Computed values

amorphous Si3N4 surface with 4.3 NH2 and 4.3 NH groups per nm², surface N atom (bonded to 2 H and Si, and to Mo of the adsorbate; donating 2 H bonds to N; 0.7 Å below the adsorbate-free surface's top heavy atom) beside intact adsorbed Mo(NMe2)4, coverage 0.86 per nm²; PBEsol ΔSCF on r2SCAN+rVV10 geometries (remark: its lab check passed, but had no case like this; one small patch, and a learned potential made the glass; the surface is metastable, as it has a lower form; partly dissociated, with a bond stretched by over 18%; a bond of the surface opens); core-level N 1s binding energy (from the vacuum level of the adsorbate-free surface, calibrated to one measured line): 402.61 eV; core-level N 1s binding-energy shift (relative to the substrate's own line): 1.44 eV